Fe₂Cu₃ intermetallic (I4/mmm, No. 139); PBEsol+DMFT; largest lasting magnetic moment of any d shell in the paramagnetic regime: 2.245 μ_B; largest equal-time local magnetic moment of any d shell: 2.563 μ_B
wurtz-kesterite CZSiS; PBEsol; calculated band gap E_g: 1.65 eV; vs experiment: Cu2ZnSiS4 (orthorhombic wurtz-stannite, Pmn21): optical gap = 3.25 eV (optical band edge)
thallium lithium cadmium oxide TlLiCd₃O₄ (Cm, No. 8), using the CsLiCd₃O₄ cell parameters; HSE06; mean nearest-neighbour (NN) spacing: 2.171 Å; mean distance between the thallium site and the 6 closest atoms: 2.931 Å
Ti₃Zr intermetallic (Cmmm, No. 65), using the Sc₃Zr cell parameters; r2SCAN (remark: doubtful); magnetic moment per atom: 0.24 μB per atom
La3C2 (P-3m1); r²SCAN+SOC; cell volume per atom: 25.9 Å³/atom
In₂Ga₂PAs₃ (P3m1, No. 156), P = 2 GPa; r2SCAN; calculated band gap E_g: 0.30 eV
TaPt (P4/mmm); PBEsol; near-Fermi-level density of states (DOS, window half-width ≈ 0.2 eV): 0.554 states/eV per atom; average Fermi velocity: 6.312 10⁵ m/s; shear modulus (VRH average): 130.8 GPa; Hill-averaged Young's modulus: 338.2 GPa; elastic modulus C11: 504.1 GPa; elastic modulus C12: 107.3 GPa
Rb4SeTe (P4/mmm); r2SCAN; m_e*: 0.33 m_e
Ba₂Ca₂P₂O (I4/mmm, No. 139); PBEsol; bulk modulus B: 53 GPa
Cu2Ga2STe3 (C2), -1% biaxial strain in the (001) plane; PBEsol (remark: without LO-TO splitting); highest-frequency Γ mode without LO–TO splitting: 310 cm^-1
BeCdHg3S5 (R3m); HSE06; cell volume per atom: 23.4 Å³/atom
scandium tantalum phosphide ScTaP₂ (I4₁/amd, No. 141); r2SCAN; cell volume per atom: 17.0 Å³/atom
platinum zinc germanide PtZn₂Ge (P6₃/mmc, No. 194); r²SCAN+SOC; cell volume per atom: 15.8 Å³/atom
GaB2P3 (P3m1); PBEsol; shear modulus (VRH average): 85.88 GPa; Hill-averaged Young's modulus: 209.1 GPa; elastic modulus C11: 227.8 GPa; elastic modulus C12: 55.55 GPa; elastic modulus C13: 60.29 GPa; elastic modulus C33: 314.7 GPa
lanthanum hafnium nickel germanide LaHfNi₂Ge₂ (P3̄m1, No. 164); HSEsol+SOC; near-Fermi-level density of states (DOS, window half-width ≈ 0.2 eV): 0.358 states/eV per atom
TaMo₅Ir₂ intermetallic (P4̄m2, No. 115); PBEsol; bulk modulus B: 296 GPa